Calculated properties

compound  space group  case  functional  remark  result
Ba2LaO6Ru  P-1  +1% equibiaxial strain in (100)  MACE-MPA-0+D3(BJ) (machine-learned potential)  not the ground state  E_strain 1.721 meV atom⁻¹; direction-averaged in-plane stress σ_ip (positive for tension) 1.736 GPa
RbNaS  P4/nmm  +1% uniaxial strain along [001]  DFT-PBEsol  -  E_strain 0.154 meV atom⁻¹; tension-positive uniaxial stress 0.243 GPa
BiCl6InK2  R3  [11-20], [0001] shear strain component = +3.38%  DFT-PBEsol  -  E_strain 0.893 meV atom⁻¹; shear stress τ 0.254 GPa
magnesium boron nitride  P63/mmc  -2% equibiaxial strain in (0001)  PET-OMat-S (machine-learned potential)  -  E_strain 6.850 meV atom⁻¹; direction-averaged in-plane stress σ_ip (positive for tension) -4.495 GPa
HfSe10Zr4  P-3m1  +1% [11-20] uniaxial strain  r2SCAN+rVV10  -  E_strain 0.877 meV atom⁻¹; tension-positive uniaxial stress 1.094 GPa
Br5Cs2IZr  I4mm  -0.8% equibiaxial strain in (100)  SevenNet-l3i5 (machine-learned potential)  -  E_strain 0.263 meV atom⁻¹; direction-averaged in-plane stress σ_ip (positive for tension) -0.130 GPa
As4S3O  P1  +3% biaxial strain in the (001) plane  DFT (LDA)  -  E_strain 9.399 meV atom⁻¹; direction-averaged in-plane stress σ_ip (positive for tension) 2.382 GPa
RbLi2YCl6  R-3  +3.6% shear strain between [0001] and [1-100]  DFT-r2SCAN  -  E_strain 0.654 meV atom⁻¹; shear stress τ 0.199 GPa
Au4CaSrY2Zn4  C2/m  +2.4% equibiaxial strain in (001)  DFT-r2SCAN  -  E_strain 7.854 meV atom⁻¹; direction-averaged in-plane stress σ_ip (positive for tension) 2.297 GPa
Cd2P3SbSn2  C2  +1.5% equibiaxial strain in (010)  PET-OMat-S (machine-learned potential)  -  E_strain 2.812 meV atom⁻¹; direction-averaged in-plane stress σ_ip (positive for tension) 0.998 GPa
tantalum(V) oxide  C2/m  -1% equibiaxial strain in (100)  DFT-r2SCAN  -  E_strain 1.641 meV atom⁻¹; direction-averaged in-plane stress σ_ip (positive for tension) -1.513 GPa
monoclinic copper germanium sulfide  -  +1.5% equibiaxial strain in (010)  PET-OMat-S (machine-learned potential)  -  E_strain 3.481 meV atom⁻¹; direction-averaged in-plane stress σ_ip (positive for tension) 1.959 GPa